{"formula": "In2Se3-oct/HfS3 van der Waals heterostructure", "xc": "r2SCAN+rVV10 with HSE06 band edges", "remark": "this method failed a lab check: barrier for holes", "hole barrier from the lower sheet into the upper [eV]": 0.304}
{"formula": "Re/AlGaN2 (0001) metal-semiconductor junction", "xc": "r2SCAN with HSE06 band edges", "remark": "this method failed its lab check", "electron barrier [eV]": 1.91, "hole barrier [eV]": 2.28}
{"formula": "P63/mmc MoS2(0001) on P2/c YTaO4(001)", "xc": "r2SCAN+rVV10 with HSE06 band edges", "valence offset (film less substrate) [eV]": 2.96, "conduction offset (film less substrate) [eV]": -1.23}
{"formula": "ZrN/AlGaN2 (0001) metal-semiconductor junction", "xc": "r2SCAN with HSE06 band edges", "remark": "this method failed its lab check", "electron barrier [eV]": 1.79, "hole barrier [eV]": 2.40}
{"formula": "TiAl2 on GaN(000-1)", "xc": "r2SCAN with HSE06 band edges", "remark": "this method failed its lab check", "electron barrier [eV]": 0.57, "hole barrier [eV]": 2.58}
{"formula": "CdF2 (111) with a Ni (111) overlayer", "xc": "r2SCAN+rVV10", "spacing [Å]": 2.09}
{"formula": "Pt3Si (10-1) (C2/m) contact on MgS (100) (Fm-3m)", "xc": "r2SCAN+rVV10 with HSE06 band edges", "remark": "this method failed a lab check: a barrier's change between two metals on one substrate", "electron barrier [eV]": 1.90, "hole barrier [eV]": 1.93}
{"formula": "Al5C3N (0001) (P6_3/mmc) covered by PbTiO3 (100) (P4mm)", "xc": "r2SCAN+rVV10", "work of separation [J/m²]": 1.77, "shortest distance across [Å]": 1.89, "interface dipole [eV]": -0.12}
{"formula": "AlInAs2 (112) (P-4m2) [zincblende (110)]/InGaP2 (100) (P-4m2) [zincblende (110)] interface, lattice match 3", "xc": "r2SCAN+rVV10", "remark": "not checked against measurements", "valence offset (film less substrate) [eV]": 0.23, "conduction offset (film less substrate) [eV]": -0.03}
{"formula": "crystalline Zr on amorphous ZrO2 with 4.5 O/nm² between them", "xc": "r2SCAN", "remark": "a learned potential made the glass", "work function of the parted electrode [eV]": 3.610, "unrelaxed work of separation [J/m²]": 3.769}
{"formula": "PtSe2 (0001) (P-3m1) covered by Mn2Au (103) (I4/mmm)", "xc": "r2SCAN+rVV10", "work of separation [J/m²]": 1.31, "shortest distance across [Å]": 2.46, "contact potential [eV]": -0.45}
{"formula": "crystalline Mo3W on top of a-ZrO2, with 7 O/nm² at the interface", "xc": "r2SCAN with HSE06 band edges", "remark": "a learned potential made the glass; doubtful", "hole barrier [eV]": 3.644}